Simulation summary

Q: What does LDA give for ML TaOI₂ (structure type: NbOI₂) (structure relaxed starting from a polar configuration) (remark: not checked against measurements; it has no polar well)?
A: The valence-band maximum (VBM) vs. vacuum above the slab is -5.169 eV and the E_C − E_vac,top is -4.320 eV.

Task: estimate the transition-state theory with Eckart tunneling on PW6B95-D3(BJ)//ωB97X-D3(BJ) result for the gas-phase insertion TaH3Cp2 + SiF2 → TaH2(SiHF2)Cp2 (remark: the same calculation in ωB97M-V missed its lab check on rates; overstated, as the saddle lies below the reactants; may be far slower at low pressure).
Answer: log10 of the high-pressure-limit rate constant (cm³ molecule⁻¹ s⁻¹) at 100 °C -10.9, log10 of the high-pressure-limit rate constant (cm³ molecule⁻¹ s⁻¹) at 200 °C -11.8, log10 of the high-pressure-limit rate constant (cm³ molecule⁻¹ s⁻¹) at 300 °C -12.3 and log10 of the high-pressure-limit rate constant (cm³ molecule⁻¹ s⁻¹) at 400 °C -12.7

Task: estimate the RPBE on r2SCAN geometries result for Ca on Ru's site in Ru2Al3 [I4/mmm] (remark: not checked against measurements).
Answer: defect formation energy of dissolved Ca, chemical potentials fixed by bulk Ca and bulk Ru 3.51 eV

Task: estimate the r2SCAN+rVV10 + spin-orbit coupling result for Ag adatom on freestanding monolayer 1T-HfS₂ (remark: a shallow level, mostly set by the cell's size; depends on the cell's size; such values missed their lab check).
Answer: (+/0) thermodynamic transition level above the valence band edge 1.34 eV, (+/0) thermodynamic transition level below the conduction band edge 0.22 eV and defect level ε(+1/0) with respect to the vacuum level -5.30 eV

Q: What does r2SCAN give for Y-doped layered hexagonal AlN (33.3% of cation sites, layers held flat) (wz (0001) in-plane lattice, ε_∥ = -3%, 1 SQS, Al₃₂Y₁₆N₄₈) (remark: not checked against measurements)?
A: The energy above the wurtzite film is 464.0 meV per formula unit.

Q: What does r2SCAN give for an O atom (bonded to 1 In and 3 Zn; 3.58 Å from the defect) at an O vacancy with one H 3.4 Å away (charge -1; as H on metal; the missing O was bonded to 3 In and 1 Zn; the metals nearest to the vacant site are In at 1.7 Å, Zn at 2.0 Å, Zn at 2.2 Å, Zn at 2.7 Å and Zn at 3.0 Å) in amorphous In-Zn mixed oxide with a molar In-to-Zn ratio of 1:3 (remark: not checked against measurements; a learned potential made the glass; it may ionize in a larger cell; metals trap two of the electrons, and in HSE06 such forms are almost never as stable as charge +1; without the cell's charged background, about 0.2 eV higher per unit of positive charge; with the core hole its sign may differ)?
A: The O 1s binding energy shift in the initial-state approximation, relative to the O mean in the pristine film is -0.12 eV and the ΔE_B(O 1s, initial state) with respect to the same site in the defect-free cell is -0.11 eV.

Task: estimate the PBEsol on r2SCAN geometries result for vacancy-assisted K migration in hexagonal titanium diboride [P6/mmm] (at a Ti lattice site with a paired Ti vacancy, rich limits bounded by the pure elements or by spontaneously forming vacancies, no competing compounds included) (remark: the same calculation in r2SCAN missed its lab check; may not be converged with the cell's size; diffusion in real samples may be far faster).
Answer: Q with thermal equilibrium vacancies (Ti-rich limit) 11.02 eV and Q with thermal equilibrium vacancies (B-rich limit) 7.63 eV

Task: estimate the HSE06 on r2SCAN geometries result for an In atom (bonded to 5 O; 2.95 Å from the defect) at an O vacancy (charge 0; the missing O was bonded to 1 In and 2 Ga; nearest metals Ga at 1.7 Å, Ga at 2.0 Å, In at 2.4 Å, In at 2.9 Å and Ga at 3.7 Å) in amorphous In-Ga mixed oxide with a molar In-to-Ga ratio of 2:1 (remark: such values missed their lab check, which had only other elements; a learned potential made the glass; it may ionize in a larger cell; the sign means little, as η is near 1).
Answer: ¹¹⁵In nuclear quadrupole coupling constant (C_Q) 253 MHz

Q: What does RPBE on r2SCAN geometries give for the recoil ejection of Al(NH2) from the surface of AlN(0001) with every top Al capped, three quarters by NH₂ and one quarter by NH₃ (whole Al(NH₂) group kicked along the outward surface normal, 3 Al–N bonds to the surface, group's Al atom 2.42 Å below the topmost atom, 1.00 nm² cell, 0 K) (remark: not checked against measurements)?
A: The energy cost of removing a neutral Al(NH₂) group with both fragment and surface held rigid is 7.97 eV.

Task: estimate the r2SCAN+rVV10 result for the etch step *Ir + *OH + HF(g) → *Ir-F + H2O(g) (HF turning OH into H2O; once the site has reacted with 1 HF) on bare IrO2(110) (1.20 nm² cell) (remark: the saddle covers only part of the step).
Answer: Ir-F separation at the saddle point (bond formed in the reaction) 1.99 angstrom, O-H separation at the saddle point (bond formed in the reaction) 1.01 angstrom, r(F-H) at the TS, bond broken 1.71 angstrom, O-Ir interatomic distance at the saddle point, shorter of two bonds the reaction breaks 2.20 angstrom, O-Ir distance at the transition state, a bond that the reaction breaks, longer of two 2.20 angstrom and lower bound on the imaginary frequency of the transition state 109 1/cm

Task: estimate the r2SCAN+rVV10 result for monoclinic (P21/c) Hf₀.₅Zr₀.₅O₂ where La and Gd occupy 6.25% and 6.25% of the cation sites and compensating vacancies occupy 3.12% of the O sites (zero stress, one Hf₁₄Zr₁₄La₂Gd₂O₆₂ special quasirandom structure (SQS)) (remark: not checked against measurements).
Answer: K_VRH 165 GPa and isotropic aggregate shear modulus, (G_V + G_R)/2 86 GPa

Task: estimate the HSE06 result for Zn_Hf defect near the interface between amorphous HfO₂ and the amorphous InGa₃Zn₂O₈ beneath it (site in the amorphous HfO₂ film, 0.9 Å off interface 2, CN = 6 (O)) (remark: one site in one model; includes a wider rearrangement of the stack; involves a charge at which the stack's own anions bond to each other; not converged with the cell's size; this method missed its lab check).
Answer: defect effective U parameter centered on charge state +1 -0.81 eV and defect effective U parameter centered on charge state 0 1.76 eV

Task: estimate the HISS result for a Si vacancy with added H near the interface of SiO2 on Si0.75Ge0.25(001) strained to Si (at a depth of 0.9 Å in the Si₀.₇₅Ge₀.₂₅ from interface 1) (remark: one site in one model; shallow levels aren't counted; the passivant doesn't stay bonded at the defect; the defect moves or rebonds away from this site; includes a wider rearrangement of the stack).
Answer: most stable defect charge state with the Fermi energy at the valence-band maximum of Si₀.₇₅Ge₀.₂₅ 1 e and thermodynamically stable charge state at E_F = E_CBM in Si₀.₇₅Ge₀.₂₅ -1 e

Task: estimate the PBEsol ΔSCF on r2SCAN+rVV10 geometries result for a Ti atom (bonded to 4 N, and to O of the surface) of intact adsorbed Ti(NMe2)4 on hydroxylated monoclinic ZrO2(-111), with 4.5 bridging OH per nm² (coverage 0.75 per nm²) (remark: not checked against measurements; a bond of the surface opens; less sure for a transition metal in a compound).
Answer: core-level Ti 2p3/2 binding-energy shift (relative to Ti bonded to 4 N in gaseous Ti(NMe2)4) 0.30 eV

Task: estimate the PBEsol ΔSCF on r2SCAN+rVV10 geometries result for an N atom (bonded to 3 H, and to W of the surface) of intact adsorbed NH3 on clean W(110) (θ = 0.88 nm⁻²) (remark: its lab check passed, but had no case like this).
Answer: BE(N 1s) relative to the Fermi edge with single-line experimental calibration 400.15 eV

Task: estimate the r2SCAN ΔSCF on HSE06 geometries result for a Zr atom (bonded to 5 O at 2.02 to 2.13 Å; 3.6 Å from the defect's centre; 0.8 Å into the amorphous ZrO2 from the interface) at an O vacancy (charge 0; 4.1 Å into the amorphous ZrO2 from the interface) in a stack of all-amorphous ZrO₂-on-Al₂O₃ stack (remark: atoms' shifts narrowly missed their lab check; one small model of the interface; includes a wider rearrangement of the stack).
Answer: Zr 3d binding energy shift relative to the average inside the defect-free amorphous ZrO₂ -0.47 eV

Q: What does r2SCAN with HSE06 band edges give for Ga-site Ce (Ce_Ga) in α-gallium oxide [R-3c] (remark: a further charge may be stable; not checked against measurements)?
A: The maximum stable charge state, q_max is 1 e and the lowest value of q among the stable charge states is 0.00 e.

Q: What does HSE06 give for the Li–C complex (Liᵢ–C_O) in alpha-quartz silica (spin magnetic moments of 1 and 2 μB in charge states +2 and +1, respectively, metastable in charge state +2) (remark: one charge is never the lowest (negative U); it has rearranged away from the named sites; the pair isn't bound at some charges; one vibration describes it poorly; such values missed their lab check)?
A: The dimensionless Huang–Rhys coupling constant S for the defect relaxing in charge state +2 from its charge +1 geometry is 48, the effective phonon energy ħΩ in charge state +2, along the +2/+1 configuration coordinate is 27 meV, the dimensionless Huang–Rhys coupling constant S for the defect relaxing in charge state +1 from its charge +2 geometry is 28, the effective phonon energy ħΩ in charge state +1, along the +2/+1 configuration coordinate is 30 meV and the emission linewidth at 0 K for electron capture by the +2 charge state is 0.53 eV.

Q: What does HSE06 ΔSCF on r2SCAN geometries give for a Zn atom (neighbours O at 1.99, 2.01, 2.03 and 2.08 Å; nearest metal Zn at 2.96 Å; 2.26 Å from the defect) at interstitial H (charge +1; as a hydroxyl; nearest metals Zn at 2.3 Å, Zn at 2.3 Å, Zn at 2.6 Å, In at 2.6 Å and In at 2.8 Å) in amorphous In-Zn oxide (In:Zn = 1:1) (remark: not checked against measurements; a learned potential made the glass; without the cell's charged background, about 0.2 eV higher per unit of positive charge)?
A: The ΔE_B(Zn 2p) with respect to the pristine-film Zn average is 0.46 eV.

Task: estimate the TASK on r2SCAN geometries result for Zn2SnO4 (P4122) with W on 12.5% of the Zn sites (3.1×10²¹ cm⁻³) (periodic array of neutral dopants, site beside 6 O, at the undoped r2SCAN lattice, site symmetry 2, no spin-orbit coupling) (remark: not checked against measurements; the valence band edge is ill-defined).
Answer: theoretical majority-spin in-gap impurity band centroid above the valence band edge 2.38 eV, theoretical lower edge of the majority-spin in-gap impurity band relative to the VBM 2.13 eV, theoretical highest energy of the dopant-induced gap band in the majority spin channel with respect to the VBM 2.56 eV, occupancy of the majority-spin in-gap impurity band 100 %, W character of the majority-spin in-gap impurity band 78 % and in-gap IB weight on the NN atoms of W (majority spin, ↑) 11 %

Task: estimate the r2SCAN molecular dynamics result for one impact of a neutral 75 eV Ar atom on Si(100)-(2×1), with one Cl on each dimer atom (incident along the normal, aimed at a point 0.1 Å from the highest Si atom, on a line that passes 0.75 Å from Cl 1.9 Å above the top and 0.10 Å from Si at the top, slab at 0 K) (remark: not checked against measurements; not converged with the k-mesh; a longer run might end differently; one trajectory, not a mean).
Answer: number of the slab's original bonds that stay broken between surviving atoms after relaxing 10 and number of bonds newly made in the slab between the atoms left, after relaxation 10

Q: What does r2SCAN+rVV10 with PBEsol's Born charges and ε∞ give for rock-salt MgO with 2 Al for Mg and 2 N for O in 16 formula units (lowest arrangement found, stress-free, space group Fmmm, pseudocubic axes a ≤ b ≤ c, single domain at 0 K and fixed strain) (remark: this method missed its lab check; r2SCAN+rVV10 misses the rise in permittivity seen in real (Be,Mg)O films)?
A: The lowest principal static dielectric constant is 11.6, the intermediate principal static dielectric constant is 12.2 and the ε_static (largest eigenvalue) is 12.3.

Q: What does r2SCAN with half a core hole give for an O atom (neighbours Ga at 1.82 Å (which has 4 O), Zn at 2.03 Å (4 O), In at 2.10 Å (6 O)) in a-InGaZnO₄ (cooling rate 3 K/ps) (pristine, quenched model 5, 1 eV broadening, energies calibrated against the measured ZnO peak) (remark: not checked against measurements; a learned potential made the glass)?
A: The O K-edge XAS peak cross-section (1st of 2 peaks) is 1.07 Mb and the absolute height of the 2nd of 2 peaks in the oxygen K-edge absorption spectrum is 1.09 Mb.

Task: estimate the TASK on r2SCAN geometries result for InGaZnO4 (R3m) with La on 11.1% of the In sites (1.4×10²¹ cm⁻³) (crystal with Ga and Zn in separate layers, periodic array of neutral dopants, at the undoped r2SCAN lattice, no spin-orbit coupling) (remark: not checked against measurements).
Answer: electron–dopant scattering potential (rms matrix element × cell volume) for states 0.73 Å⁻¹ apart and 1.51 eV from the band edge 27 eV Å³

Task: estimate the HSE06 result for a Si vacancy near the interface in a Hf₀.₅Zr₀.₅O₂/SiO₂/Si(001) stack (4-fold Si-coordinated site in Si, 7.2 Å away from interface 1, where the upper Si(001) face meets SiO₂) (remark: one site in one model; a nearby site is lower; a lower state of another sort isn't counted; the defect moves or rebonds away from this site; this method missed its lab check; includes rebonding).
Answer: vertical trap level E_T − E_V(Si) for charge 0 → -1 0.98 eV, Franck-Condon shift in the final state of the 0 → -1 charge transition 0.46 eV, vertical trap level E_T − E_V(Si) for charge -1 → 0 0.34 eV, Franck-Condon shift in the final state of the -1 → 0 charge transition 0.18 eV and ΔQ (0/-1) 10.0 amu^½ Å

Task: estimate the PBEsol result for the band of the antisymmetric Hf-O stretch of O bonded to three Hf and Mo (mixed with the Hf-O stretch of O bonded to Hf and Mo; Mo-O stretch of O bonded to three Hf and Mo; one mode per cell) at the reacting site before the step O-MoO2Cl* + H2O → O-MoO2(OH)* + HCl (earlier: MoO2Cl2 binds at O-H and loses Cl as HCl) on hydroxylated monoclinic HfO2(-111), with 2.3 terminal OH and 2.3 bridging OH per nm² (1.3 nm² cell) (remark: such values missed their lab check in r2SCAN+rVV10; less sure, as it couples to atoms that were held).
Answer: harmonic vibrational frequency 523 1/cm

Task: estimate the r2SCAN result for an O atom (neighbours Ga at 1.87 Å (which has 4 O), Ga at 1.90 Å (3 O), Zn at 2.05 Å (4 O); 2.06 Å from the defect) at an O vacancy (charge 0; the missing O was bonded to 2 Ga and 1 Zn; nearest metals Ga at 1.4 Å, Zn at 1.9 Å, Ga at 2.0 Å, Ga at 3.3 Å and Ga at 3.4 Å) in amorphous Ga-Zn mixed oxide with a molar Ga-to-Zn ratio of 1:1 (remark: not checked against measurements; a learned potential made the glass; with the core hole its sign may differ).
Answer: O 1s binding energy shift in the initial-state approximation, relative to the O mean in the pristine film -0.14 eV and ΔE_B(O 1s, initial state) with respect to the same site in the defect-free cell 0.39 eV

Task: estimate the r2SCAN+rVV10//rev-vdW-DF2 result for the reaction Ta(NH2)Cp(CO)3* → Ta(NH2)Cp(CO)2* + CO* on N-terminated ε-TaN(10-11) (remark: the same calculation in rev-vdW-DF2 missed its lab check; no saddle was found on the path).
Answer: E_a along the proposed path (from the adsorbed reactant) 0.14 eV

Q: What does rev-vdW-DF2 give for CH₂CHCH(CH₂)O on Rh(100)?
A: The net Bader charge of the adsorbate is -0.60 e, the adsorption-induced work function change at a coverage of one adsorbate per 1.16 nm² is -0.56 eV and the highest harmonic wavenumber of the adsorbate is 3098 1/cm.

Task: estimate the r2SCAN + one-dimensional multiphonon theory with HSE06 coupling result for the vacancy–Si complex (v_O–Si_Hf) in HZO [Pc] (at an O site coordinated by 2 Hf and 1 Zr (mean distance 2.11 Å), magnetic moment 0 μB in charge state 0 and 1 μB in charge state -1, metastable configuration in charge state -1) (remark: it has rearranged away from the named sites; from an extrapolated curve; such values missed their lab check badly, and real capture can be far faster).
Answer: σ_n (direct multiphonon, 300 K, q = 0) 4.2e-16 cm²

Q: What does r2SCAN give for the V_Si–Ar complex in cubic cobalt disilicide [Fm-3m] (Ar adjacent to 4 Co and 6 Si, E_f(vacancy) included, reference states: Ar gas for the solute, pure Si for the removed atom) (remark: not checked against measurements)?
A: The solution energy without ZPE correction is 7.78 eV and the heat of solution with zero-point correction is 7.81 eV.

Task: estimate the RPBE on r2SCAN geometries result for the Mn interstitial (Mnᵢ) in orthorhombic iridium monosilicide [Pnma] (remark: not checked against measurements).
Answer: Mn defect formation energy (reference: elemental bulk Mn) 1.38 eV